Calculated properties

We ran r2SCAN shifted to the HSE06 gap on Ir3 O8 Sr2 (C2/m) and found that its refractive index at 589 nm (at 26° from b) is 1.76, its refractive index at 589 nm (at 29° from c) is 2.24 and its refractive index at 589 nm (at 35° from a) is 1.90. When In1 La2 O6 Sc1 (P2$_{1}$/c) is calculated with r2SCAN shifted to the HSE06 gap, the refractive index at 589 nm (nearly perpendicular to the ab plane) is 2.04, the refractive index at 589 nm (along b) is 2.07 and the refractive index at 589 nm (at 4° from a) is 2.08. When molybdenum oxytribromide (P2$_{1}$/c) is calculated with r2SCAN+U+rVV10 shifted to the HSE06 gap, the refractive index at 589 nm (nearly perpendicular to the bc plane) is 2.69, the refractive index at 589 nm (at 4° from c) is 3.14 and the refractive index at 589 nm (along b) is 3.21. When C$_{13}$H$_{10}$Cl$_{5}$NO (P$\bar{1}$) is calculated with r2SCAN+rVV10 shifted to the HSE06 gap, the refractive index at 589 nm (at 19° from a) is 1.65, the refractive index at 589 nm (at 54° from b) is 1.90 and the refractive index at 589 nm (at 37° from c) is 1.99. We ran r2SCAN+rVV10 shifted to the HSE06 gap on RbLiPbO2 (C2/m) and found that its refractive index at 589 nm (at 39° from a) is 1.95, its refractive index at 589 nm (at 44° from c) is 2.06 and its refractive index at 589 nm (along b) is 2.09. When cesium beryllium phosphate (Pnma) is calculated with r2SCAN shifted to the HSE06 gap, the refractive index at 589 nm (along a) is 1.63, the refractive index at 589 nm (along b) is 1.62 and the refractive index at 589 nm (along c) is 1.62. When MgV6O5F19 (P1) is calculated with r2SCAN+U+rVV10 shifted to the HSE06 gap, the refractive index at 589 nm (nearly perpendicular to the ab plane) is 1.80, the refractive index at 589 nm (at 13° from a) is 1.92 and the refractive index at 589 nm (at 13° from b) is 2.01. We ran r2SCAN shifted to the HSE06 gap on Ca2 O6 Pt1 Rh1 (C2/m) and found that its refractive index at 589 nm (at 4° from a) is 2.46, its refractive index at 589 nm (along b) is 2.95 and its refractive index at 589 nm (nearly perpendicular to the ab plane) is 5.17. We ran r2SCAN shifted to the HSE06 gap on Cs1 Er1 O7 P2 (P2$_{1}$/c) and found that its refractive index at 589 nm (at 23° from a) is 1.59, its refractive index at 589 nm (along b) is 1.60 and its refractive index at 589 nm (at 37° from c) is 1.61. We ran r2SCAN shifted to the HSE06 gap on zinc metavanadate (Amm2) and found that its refractive index at 589 nm (along a) is 2.09, its refractive index at 589 nm (along b) is 1.96 and its refractive index at 589 nm (along c) is 2.09. We ran r2SCAN+rVV10 shifted to the HSE06 gap on Cs1 I6 Pb1 Sc1 (P312) and found that its refractive index at 589 nm (across c) is 2.18 and its refractive index at 589 nm (along c) is 2.06. When Ag2 Ba1 Ge1 S3 Se1 (P1) is calculated with r2SCAN+rVV10 shifted to the HSE06 gap, the refractive index at 589 nm (at 46° from a) is 2.53, the refractive index at 589 nm (at 38° from b) is 2.71 and the refractive index at 589 nm (at 45° from c) is 2.74. When Ag1 O6 Te1 V1 (P$\bar{3}$1c) is calculated with r2SCAN shifted to the HSE06 gap, the refractive index at 589 nm (across c) is 3.32 and the refractive index at 589 nm (along c) is 3.57. We ran r2SCAN shifted to the HSE06 gap + SOC on Bi3 I2 Li1 O4 (Amm2) and found that its refractive index at 589 nm (along a) is 2.83, its refractive index at 589 nm (along b) is 2.84 and its refractive index at 589 nm (along c) is 2.58. When gold monosulfide (C2/m) is calculated with r2SCAN+rVV10 shifted to the HSE06 gap, the refractive index at 589 nm (perpendicular to the ab plane) is 2.77, the refractive index at 589 nm (along a) is 4.73 and the refractive index at 589 nm (along b) is 5.00. When Li7 Ni5 O12 (C2) is calculated with r2SCAN+U shifted to the HSE06 gap, the refractive index at 589 nm (nearly perpendicular to the bc plane) is 2.61, the refractive index at 589 nm (along c) is 2.75 and the refractive index at 589 nm (at 4° from b) is 2.95. When Ca2 Mo1 O6 W1 (C2/m) is calculated with r2SCAN+U shifted to the HSE06 gap, the refractive index at 589 nm (at 19° from a) is 2.40, the refractive index at 589 nm (along b) is 2.45 and the refractive index at 589 nm (at 55° from c) is 2.49. When Mg3PN (P4/mbm) is calculated with r2SCAN shifted to the HSE06 gap, the refractive index at 589 nm (across c) is 3.00 and the refractive index at 589 nm (along c) is 3.03. We ran r2SCAN+rVV10 shifted to the HSE06 gap on O6 Pb3 Tc1 (Cmc2$_{1}$) and found that its refractive index at 589 nm (along a) is 2.62, its refractive index at 589 nm (along b) is 2.70 and its refractive index at 589 nm (along c) is 2.42. We ran r2SCAN shifted to the HSE06 gap on K3 O4 Rh1 (P$\bar{1}$) and found that its refractive index at 589 nm (at 37° from c) is 2.01, its refractive index at 589 nm (at 33° from b) is 2.09 and its refractive index at 589 nm (at 58° from c) is 2.36. We ran r2SCAN shifted to the HSE06 gap + SOC on At4 Ca1 Fr2 (I4/mmm) and found that its refractive index at 589 nm (across c) is 2.05 and its refractive index at 589 nm (along c) is 2.06. We ran r2SCAN shifted to the HSE06 gap on La1 O6 Sb1 Zr1 (P$\bar{3}$1c) and found that its refractive index at 589 nm (across c) is 1.97 and its refractive index at 589 nm (along c) is 1.90. We ran r2SCAN+rVV10 shifted to the HSE06 gap on AgBSe2 (C2/m) and found that its refractive index at 589 nm (at 35° from c) is 2.39, its refractive index at 589 nm (along b) is 2.65 and its refractive index at 589 nm (at 22° from a) is 2.88. We ran r2SCAN+U shifted to the HSE06 gap on Fe1 H2 O10 P3 (P2$_{1}$/c) and found that its refractive index at 589 nm (at 25° from c) is 1.62, its refractive index at 589 nm (along b) is 1.65 and its refractive index at 589 nm (at 48° from a) is 1.66.